First-principles data

Ti4ZnGa11 (P4mm)
functional: DFT (r2SCAN)
Ti 3d PDOS at EF (states/eV/Ti atom): 0.70
Zn 3d PDOS at EF (states/eV/Zn atom): 0.011
Ga 4s PDOS at EF (states/eV/Ga atom): 0.021
Ga 4p PDOS at EF (states/eV/Ga atom): 0.092

MgPd8Zn2 (C2/m)
functional: DFT (r2SCAN)
Pd 4d PDOS at EF (states/eV/Pd atom): 0.50
Zn 3d PDOS at EF (states/eV/Zn atom): 0.006